DFT results

## Hf3Ir2Au3 (space group P-62m), 197Au Mössbauer spectrum
DFT-r2SCAN results
QS(Au): 3.08 mm/s
principal component of the electric field gradient at the gold site: 28.7 ×10²¹ V/m²
EFG asymmetry parameter η at the Au site: 0.25

## AlTi4N3 (space group P63/mmc)
HSE06+SOC results
Seebeck coefficient at zero doping and T = 300 K: 4 μV/K

## CaPdPt2Si2 (space group P-3m1)
DFT-r2SCAN results
principal component of the electric field gradient at the platinum site: 8.33 ×10²¹ V/m²
EFG asymmetry parameter η at the Pt site: 0.00

## orthorhombic Ca5Si2Bi2 (space group Cmce)
r2SCAN+rVV10 results
magnetic moment: 0.0 μB per atom

## La6N4Te (space group Cmcm)
DFT-r2SCAN results
E_f: -1.4 eV atom⁻¹

## hexagonal Sc6MnIn2 (space group P-62m)
DFT-r2SCAN results
Curie temperature (Tc): 630 K

## tetragonal Cs2LiCuCl6 (space group I4/mmm)
r2SCAN+rVV10 shifted to the HSE06 gap results
α at 589 nm (direct transitions only): 47 per μm

## YBiV2O8 (space group I-4m2)
DFT-r2SCAN results
root mean square atomic displacement (Y, ∥ c, 298 K): 0.067 Å
√⟨u_⊥c²⟩ of Y at 298 K: 0.075 Å
root mean square atomic displacement (Bi, ∥ c, 298 K): 0.072 Å
√⟨u_⊥c²⟩ of Bi at 298 K: 0.085 Å
root mean square atomic displacement (V, ∥ c, 298 K): 0.058 Å
√⟨u_⊥c²⟩ of V at 298 K: 0.075 Å